{"compound": "WB6", "space_group": "R-3c", "method": "r2SCAN meta-GGA", "cell volume per atom [Å3/atom]": 7.9}
{"compound": "F6 Fe1 Mn1", "space_group": "P-1, no. 2", "method": "r2SCAN+U", "bulk modulus K [GPa]": 30}